Task: estimate the LAK on r2SCAN geometries result for a Ga atom (bonded to 4 O; 3.10 Å from the defect) at an O vacancy holding one H (charge -1; as H on metal; the missing O was bonded to 1 In and 2 Zn; nearest metals Zn at 1.6 Å, Zn at 1.9 Å, In at 2.0 Å, Zn at 3.0 Å and Zn at 3.1 Å) in amorphous In-Ga-Zn oxide (In:Ga:Zn = 1:1:2) (remark: such values missed their lab check; a learned potential made the glass; it may ionize in a larger cell; metals trap two of the electrons, and in HSE06 such forms are almost never as stable as charge +1).
Answer: nuclear quadrupole coupling constant C_Q of ⁷¹Ga 13.0 MHz

Q: What does DFT (r2SCAN) give for a Ga atom (bonded to 4 O at 1.82 to 1.85 Å) in low-density amorphous InGaZnO4 (4.75 g/cm³) (quenched, defect-free, sample ID 2) (remark: such values missed their lab check; a learned potential made the glass)?
A: The nuclear quadrupole coupling constant C_Q of ⁷¹Ga is 10.8 MHz and the ηQ is 0.55.

Task: estimate the LAK on r2SCAN geometries result for a Ga atom (bonded to 4 O; 3.74 Å from the defect) at interstitial H (charge -1; as H on metal; nearest metals Zn at 1.6 Å, Ga at 1.8 Å, In at 3.1 Å, Ga at 3.2 Å and Ga at 3.2 Å) in amorphous indium gallium zinc oxide with an atomic ratio of In:Ga:Zn = 1:2:1 (remark: such values missed their lab check; a learned potential made the glass; usually not the lowest form at this charge).
Answer: nuclear quadrupole coupling constant C_Q of ⁷¹Ga -17.8 MHz

Task: estimate the r2SCAN with semicore states result for a Ga atom (bonded to 4 O at 1.84 to 1.86 Å) in amorphous indium gallium zinc oxide with an atomic ratio of In:Ga:Zn = 1:3:2 (quenched, defect-free, sample ID 5) (remark: such values missed their lab check; a learned potential made the glass).
Answer: nuclear quadrupole coupling constant C_Q of ⁷¹Ga -11.4 MHz

Q: What does LAK on r2SCAN geometries give for a Ga atom (bonded to 5 O; to 4 O without the defect; 3.36 Å from the defect) at an O vacancy (charge +2; the missing O was bonded to 3 Ga; nearest metals Ga at 2.0 Å, Ga at 2.1 Å, Ga at 2.7 Å, Ga at 3.0 Å and Ga at 3.0 Å) in Ga2O3 in the amorphous state (remark: such values missed their lab check; a learned potential made the glass)?
A: The nuclear quadrupole coupling constant C_Q of ⁷¹Ga is 9.6 MHz.

Task: estimate the HSE06 on r2SCAN geometries result for a Ga atom (bonded to 4 O; 3.10 Å from the defect) at an O vacancy holding one H (charge -1; as H on metal; the missing O was bonded to 3 Ga; nearest metals Ga at 1.6 Å, In at 1.8 Å, Ga at 2.1 Å, Ga at 3.1 Å and Ga at 3.4 Å) in amorphous ternary oxide containing indium and gallium in a mole ratio of 1 to 5 (remark: such values missed their lab check; a learned potential made the glass; metals trap two of the electrons, and in HSE06 such forms are almost never as stable as charge +1; the sign means little, as η is near 1).
Answer: nuclear quadrupole coupling constant C_Q of ⁷¹Ga 23.6 MHz

Task: estimate the DFT (r2SCAN) result for a Ga atom (bonded to 4 O at 1.81 to 1.97 Å) in amorphous indium gallium zinc oxide with an atomic ratio of In:Ga:Zn = 4:2:3 (quenched, defect-free, sample ID 5) (remark: such values missed their lab check; a learned potential made the glass).
Answer: nuclear quadrupole coupling constant C_Q of ⁷¹Ga 17.3 MHz and ηQ 0.30

Q: What does DFT (r2SCAN) give for a Ga atom (bonded to 4 O; 3.44 Å from the defect) at interstitial H (charge +1; as a hydroxyl; nearest metals In at 2.7 Å, In at 2.7 Å, Ga at 2.8 Å, In at 2.8 Å and In at 2.9 Å) in amorphous In-Ga oxide (In:Ga = 1:1) (remark: such values missed their lab check; a learned potential made the glass; includes a lasting rearrangement of the glass)?
A: The nuclear quadrupole coupling constant C_Q of ⁷¹Ga is -19.7 MHz and the ηQ is 0.29.

Q: What does DFT (r2SCAN) give for a Ga atom (bonded to 4 O at 1.79 to 1.91 Å) in amorphous indium gallium zinc oxide with an atomic ratio of In:Ga:Zn = 1:3:6 (quenched, defect-free, sample ID 4) (remark: such values missed their lab check; a learned potential made the glass)?
A: The nuclear quadrupole coupling constant C_Q of ⁷¹Ga is -18.1 MHz and the ηQ is 0.21.

Q: What does HSE06 on r2SCAN geometries give for a Ga atom (bonded to 4 O; 3.01 Å from the defect) at interstitial H (charge +1; as a hydroxyl; nearest metals Ga at 2.4 Å, Zn at 2.5 Å, Ga at 2.7 Å, Ga at 2.8 Å and Zn at 2.8 Å) in amorphous ternary oxide containing gallium and zinc in a mole ratio of 2 to 1 (remark: such values missed their lab check; a learned potential made the glass)?
A: The nuclear quadrupole coupling constant C_Q of ⁷¹Ga is 17.0 MHz.

Q: What does LAK on r2SCAN geometries give for a Ga atom (bonded to 4 O; 3.49 Å from the defect) at an O vacancy holding one H (charge -1; as H on metal; the missing O was bonded to 3 Ga; nearest metals Ga at 1.6 Å, Ga at 1.8 Å, Ga at 2.1 Å, Ga at 3.4 Å and Ga at 3.4 Å) in amorphous Ga-Zn oxide (Ga:Zn = 5:1) (remark: such values missed their lab check; a learned potential made the glass; metals trap two of the electrons, and in HSE06 such forms are almost never as stable as charge +1)?
A: The nuclear quadrupole coupling constant C_Q of ⁷¹Ga is 21.3 MHz.

Q: What does HSE06 on r2SCAN geometries give for a Ga atom (bonded to 4 O; 3.26 Å from the defect) at an O vacancy holding two H (charge 0; as two H on metals; the missing O was bonded to 1 Ga and 2 Zn; nearest metals Zn at 1.8 Å, Zn at 1.9 Å, Ga at 2.4 Å, Zn at 3.3 Å and Ga at 3.3 Å) in amorphous indium gallium zinc oxide with an atomic ratio of In:Ga:Zn = 1:1:4 (remark: such values missed their lab check; a learned potential made the glass)?
A: The nuclear quadrupole coupling constant C_Q of ⁷¹Ga is -8.8 MHz.

Q: What does DFT (r2SCAN) give for a Ga atom (neighbours O at 1.82, 1.85 and 1.88 Å; H at 1.69 Å; nearest metal In at 2.98 Å; 1.69 Å from the defect) at an O vacancy holding one H (charge -1; as H on metal; the missing O was bonded to 1 In and 2 Ga; nearest metals Ga at 1.8 Å, In at 2.1 Å, Ga at 2.7 Å, In at 3.2 Å and Zn at 3.3 Å) in amorphous indium gallium zinc oxide with an atomic ratio of In:Ga:Zn = 2:1:1 (remark: such values missed their lab check; a learned potential made the glass; it may ionize in a larger cell; metals trap two of the electrons, and in HSE06 such forms are almost never as stable as charge +1; includes a lasting rearrangement of the glass)?
A: The nuclear quadrupole coupling constant C_Q of ⁷¹Ga is 19.4 MHz and the ηQ is 0.69.

Task: estimate the LAK on r2SCAN geometries result for a Ga atom (bonded to 4 O; 3.86 Å from the defect) at interstitial H (charge -1; as H on metal; nearest metals Zn at 1.7 Å, In at 1.9 Å, In at 3.0 Å, In at 3.3 Å and Ga at 3.4 Å) in amorphous indium gallium zinc oxide with an atomic ratio of In:Ga:Zn = 3:1:1 (remark: such values missed their lab check; a learned potential made the glass; usually not the lowest form at this charge).
Answer: nuclear quadrupole coupling constant C_Q of ⁷¹Ga 20.1 MHz

Q: What does HSE06 on r2SCAN geometries give for a Ga atom (bonded to 4 O; 3.71 Å from the defect) at interstitial H (charge -1; as H on metal; nearest metals In at 1.8 Å, In at 1.9 Å, Ga at 2.8 Å, Ga at 3.0 Å and Ga at 3.7 Å) in amorphous ternary oxide containing indium and gallium in a mole ratio of 3 to 1 (remark: such values missed their lab check; a learned potential made the glass; usually not the lowest form at this charge)?
A: The nuclear quadrupole coupling constant C_Q of ⁷¹Ga is 16.5 MHz.

Task: estimate the DFT (r2SCAN) result for a Ga atom (bonded to 4 O; 3.58 Å from the defect) at an O vacancy holding one H (charge -1; as H on metal; the missing O was bonded to 2 In and 2 Ga; nearest metals In at 2.0 Å, In at 2.3 Å, Ga at 2.3 Å, Ga at 2.3 Å and In at 2.9 Å) in amorphous indium gallium zinc oxide with an atomic ratio of In:Ga:Zn = 3:2:1 (remark: such values missed their lab check; a learned potential made the glass; it may ionize in a larger cell; metals trap two of the electrons, and in HSE06 such forms are almost never as stable as charge +1).
Answer: nuclear quadrupole coupling constant C_Q of ⁷¹Ga 25.0 MHz and ηQ 0.74

Q: What does DFT (r2SCAN) give for a Ga atom (with a share of the trapped electrons; neighbours O at 1.84, 1.91 and 1.92 Å; nearest metal In at 2.84 Å; 1.83 Å from the defect) at an O vacancy (charge 0; the missing O was bonded to 2 In, 1 Ga and 1 Zn; nearest metals Ga at 1.8 Å, In at 2.1 Å, In at 2.1 Å, Zn at 2.5 Å and Ga at 3.5 Å) in amorphous In-Ga-Zn oxide (In:Ga:Zn = 5:1:3) (remark: such values missed their lab check; a learned potential made the glass)?
A: The nuclear quadrupole coupling constant C_Q of ⁷¹Ga is -18.2 MHz and the ηQ is 0.59.

Task: estimate the HSE06 on r2SCAN geometries result for a Ga atom (bonded to 4 O; 3.60 Å from the defect) at interstitial H (charge +1; as a hydroxyl; nearest metals Ga at 2.4 Å, In at 2.4 Å, Zn at 2.5 Å, Ga at 2.6 Å and Ga at 2.9 Å) in amorphous indium gallium zinc oxide with an atomic ratio of In:Ga:Zn = 2:3:1 (remark: such values missed their lab check; a learned potential made the glass).
Answer: nuclear quadrupole coupling constant C_Q of ⁷¹Ga -10.4 MHz